According to r2SCAN meta-GGA, V11Co (space group Immm) has a log moment slope with log volume of 17.9 and a hydrostatic bulk modulus of 188 GPa. At the r2SCAN meta-GGA level, NiRh2Pt5 (space group Fmmm) shows a log moment slope with log volume of 2.42 and a hydrostatic bulk modulus of 241 GPa. At the r2SCAN meta-GGA level, MnCo3N4 (space group I-42m) shows a log moment slope with log volume of 2.99 and a hydrostatic bulk modulus of 159 GPa. At the r²SCAN+U level, CoCaF4 (space group I4/mcm) shows a log moment slope with log volume of 0.06 and a hydrostatic bulk modulus of 70.6 GPa.